Q: What does TPSS give for RbNaCdTe$_{2}$ [I$\bar{4}$m2]?
A: The electron effective mass m* is 0.17 m0.

Q: What does DFT (PBEsol) give for W3Ru [Pm-3n] (on the lattice of Ta3Ru)?
A: The density of states within about 0.2 eV of the Fermi energy is 1.166 states/eV per atom.

Task: estimate the HISS result for ordered V$_{2}$Ir$_{3}$Al$_{0.5}$In$_{0.5}$ [I4/mmm].
Answer: mean atomic volume 13.9 Å^3/atom

Task: estimate the HISS result for CsScS2 [P63/mmc] (-3% uniaxial strain along [1-100]) (remark: without LO-TO splitting).
Answer: ω$_{max}$(Γ) 394 cm⁻¹

Task: estimate the PBEsol+SOC result for ScCoSi [P4/nmm].
Answer: density of states within about 0.2 eV of the Fermi energy 0.676 states/eV per atom

Q: What does DFT (r2SCAN) give for Cu4AlGaS6 [Cm]?
A: The mean atomic volume is 18.1 Å^3/atom.

Task: estimate the DFT (PBEsol) result for Zr$_{2}$N$_{2}$O [I4/mmm].
Answer: G$_{H}$ 38.80 GPa, aggregate Young's modulus Y (VRH) 107.5 GPa, second-order elastic constant C$_{11}$ 189.7 GPa, second-order elastic constant C$_{12}$ 131.8 GPa and second-order elastic constant C$_{13}$ 127.6 GPa

Task: estimate the evGW0@r2SCAN result for ordered Cd$_{0.5}$Mg$_{0.5}$S$_{0.5}$Se$_{0.5}$ [P$\bar{4}$m2].
Answer: calculated minimum direct band gap 3.221 eV

Task: estimate the DD-r2SCANH result for LiSrSb [P4/nmm].
Answer: calculated energy band gap 1.42 eV

Q: What does DFT (r2SCAN) give for Rb$_{3}$NaAuICl$_{2}$ [Pm] (sheared by +1.5% between the [100] and [010] axes)?
A: The strain energy per atom is 0.153 meV/atom and the τ$_{shear}$ is 0.088 GPa.

Q: What does DFT (r2SCAN) give for wurtzite BN (+1% (11$\bar{2}$0) biaxial strain, out-of-plane dimension fixed)?
A: The average nearest-neighbor distance is 1.568 Å, the shortest N–neighbor distance in the first coordination shell is 1.568 Å and the maximum distance from N to its first-shell neighbors is 1.594 Å.

Task: estimate the DFT (r2SCAN) result for Li$_{2}$Ba$_{2}$ZrS$_{5}$ [C2/m].
Answer: harmonic average of the effective mass of holes over crystal directions 0.684 m0

Task: estimate the hybrid DFT (HSE06) result for Ca$_{2}$N$_{2}$S [C2/c] (uniaxially strained by -0.8% along [010]) (remark: doubtful).
Answer: calculated energy band gap 0.20 eV

Q: What does HISS give for Ba3CaFe2Se9 [P3m1] (remark: not the ground state)?
A: The magnetic moment per atom is 0.02 μB/atom.

Q: What does DFT (PBEsol) give for HfSnGe$_{2}$O$_{8}$ [I$\bar{4}$]?
A: The second-order elastic constant C$_{33}$ is 278.3 GPa, the second-order elastic constant C$_{44}$ is 54.51 GPa, the isotropic Poisson ratio (VRH) is 0.340, the isotropic aggregate V$_{P}$ is 6.378 km s⁻¹, the transverse wave speed c$_{T}$ in a polycrystalline solid is 3.141 km s⁻¹ and the Debye temperature from elastic wave velocities is 481.9 K.

Task: estimate the DFT (PBEsol) result for RbK2AgO2 [I4/mmm].
Answer: second-order elastic constant C$_{13}$ 19.81 GPa, second-order elastic constant C$_{33}$ 80.30 GPa, second-order elastic constant C$_{44}$ 5.25 GPa, isotropic Poisson ratio (VRH) 0.337, isotropic aggregate V$_{P}$ 3.612 km s⁻¹ and transverse wave speed c$_{T}$ in a polycrystalline solid 1.793 km s⁻¹

Task: estimate the DFT (r2SCAN) result for PtSb$_{2}$ [Fm$\bar{3}$m].
Answer: crystallographic density D$_{x}$ 10.14 g/cc, average nearest-neighbor distance 2.857 Å, unit-cell parameter a 6.597 Å and ⟨d$_{NN}$⟩ (Sb site, 4-fold coordination) 2.857 Å
Experimentally, PtSb2 (Pa-3) has a density of 10.964 g/cm³ (300 K).

Q: What does hybrid DFT (HSE06) give for ordered Bi$_{2}$Se$_{0.5}$Te$_{2.5}$ [R$\bar{3}$m] (uniaxial strain ∥ [1$\bar{1}$00]: +1.6%, transverse dimensions constant)?
A: The calculated minimum direct band gap is 0.670 eV.

Task: estimate the DFT (r2SCAN) result for Al3InPAsSb2 [Amm2].
Answer: E$_{f}$ -0.38 eV per atom

Task: estimate the DFT (PBEsol) result for Pb5Au2O8 [I4/mmm].
Answer: second-order elastic constant C$_{44}$ 24.88 GPa and isotropic Poisson ratio (VRH) 0.387

Task: estimate the DFT (PBEsol) result for SrAlGaGe$_{2}$ [I$\bar{4}$m2].
Answer: (ρλ)_c 18.66 10⁻¹⁶ Ω m²

Task: estimate the DFT (r2SCAN) result for LaCN$_{2}$I [P2$_{1}$/m].
Answer: average high-frequency dielectric constant 5.378 and zero-frequency electronic refractive index (directional average) 2.319

Q: What does DFT-LDA give for Sc$_{4}$P$_{3}$S [Pm$\bar{3}$m]?
A: The density of states within about 0.4 eV of the Fermi energy is 0.224 states/eV per atom and the E$_{mix}$ (ref. ScS and ScP, both Fm$\bar{3}$m) is -50.63 meV/atom.

Q: What does DFT (r2SCAN) give for PtRh [R-3m]?
A: The phonon contribution to the basal-plane electrical resistivity at room temperature is 8.550 micro-ohm cm, the c-axis ρ$_{e}$-ph at room temperature is 7.197 micro-ohm cm, the dimensionless electron–phonon coupling λ$_{el}$-ph is 0.512 and the mean free path l$_{e}$ of conduction electrons at room temperature is 5.275 nm.

Q: What does r2SCAN+D3(BJ) give for RbLiSnCl$_{6}$ [P312] (2 GPa)?
A: The calculated energy band gap is 3.61 eV.

Q: What does DFT (PBEsol) give for ZrInAl$_{2}$ [P4/mmm]?
A: The bulk modulus is 99 GPa.

Task: estimate the DFT-LDA result for Cd$_{6}$HfO$_{8}$ [Fm$\bar{3}$m].
Answer: mean atomic volume 13.3 Å^3/atom

Task: estimate the DFT (PBEsol) result for ScHfMo4 [F-43m].
Answer: isotropic Poisson ratio (VRH) 0.351, isotropic aggregate V$_{P}$ 5.373 km s⁻¹, transverse wave speed c$_{T}$ in a polycrystalline solid 2.577 km s⁻¹ and Debye temperature from elastic wave velocities 331.9 K

Q: What does MVS give for CuYTe$_{2}$ [R3m] (remark: doubtful)?
A: The electron effective mass m* is 3.64 m0.

Task: estimate the DFT (PBEsol) result for ScGaAlN3 [P63mc].
Answer: static relative permittivity 11.2

Q: What does DFT-LDA give for ZnHfN2 [R-3m]?
A: The E$_{f}$ is -1.44 eV per atom.

Q: What does DFT (PBEsol) give for SrMnCuP2 [I-4m2] (remark: not the ground state)?
A: The E$_{f}$ is -0.67 eV per atom.